Calculations on Ag1 Al3 As2 Se2 in P$\bar{4}$m2 with r²SCAN+D4 yield a m$_h$* (harmonic average over directions) of 0.420 m0. With r2SCAN, we obtain for ordered Mg$_{0.75}$Cd$_{0.25}$O in Cmmm (remark: doubtful) a m$_h$* (harmonic average over directions) of 1.027 m0. With r2SCAN, we obtain for Br4 Cr1 Li2 in C2/m (+0.8% biaxial strain parallel to (010)) a m$_h$* (harmonic average over directions) of 3.391 m0, a largest atomic spin magnetic moment of 3.786 Bohr magnetons, a strain energy per atom of 0.292 meV/atom and a mean in-plane stress σ$_∥$ (positive = tensile) of 0.282 GPa. Calculations on Mg1 Pb3 S4 in P4/mmm ((001) in-plane biaxial strain of +3%, no out-of-plane cell relaxation) with optB86b-vdW yield a m$_h$* (harmonic average over directions) of 0.158 m0. Calculations on Ag1 Ga1 O8 Se2 in C2/m (+2.4% strain applied along the [001] axis) with r2SCAN (remark: doubtful) yield a m$_h$* (harmonic average over directions) of 4.322 m0. Calculations on Lu2AlNbO7 in Cm (+1.6% biaxial strain in the (001) plane, other dimensions held) with vdW-DF-cx yield a m$_h$* (harmonic average over directions) of 3.422 m0, a strain energy per atom of 6.626 meV/atom and a mean in-plane stress σ$_∥$ (positive = tensile) of 4.580 GPa. Calculations on Bi2 Ge1 Te4 in R$\bar{3}$m (-2.4% strain applied along the [11$\bar{2}$0] axis) with LDA yield a m$_h$* (harmonic average over directions) of 0.055 m0, a strain energy per atom of 3.699 meV/atom and a σ (uniaxial, tension positive) of -1.593 GPa. With r²SCAN+D3(BJ), we obtain for C$_{12}$H$_{14}$Cl$_4$N$_4$O$_2$Pt in P$\bar{1}$ (at a pressure of 3 GPa) (remark: doubtful) a m$_h$* (harmonic average over directions) of 4.109 m0.